Calculated properties

compound, space group, system, method, result
CaIn₂, P6₃/mmc, +4.5% equibiaxial strain in (112̄0), PBEsol+SOC, density of states within about 0.2 eV of the Fermi level 0.202 states/eV per atom
Co₂Pt, P3̄m1, -1% equibiaxial strain in (0001), DFT (r2SCAN), density of states within about 0.2 eV of the Fermi level 0.676 states/eV per atom; mean Fermi velocity 4.630 10⁵ m/s; spin polarisation near the Fermi level -59.50 %; largest spin moment on one atom 2.051 μB
BaLaFeTaO₆, I4̄, -, WC, density of states within about 0.2 eV of the Fermi level 0.419 states/eV per atom; spin polarisation near the Fermi level -100 %; largest spin moment on one atom 3.503 μB
Au₂CuSn, Fm3̄m, under 2 GPa, DFT-PBEsol, density of states within about 0.2 eV of the Fermi level 0.264 states/eV per atom; mean Fermi velocity 9.414 10⁵ m/s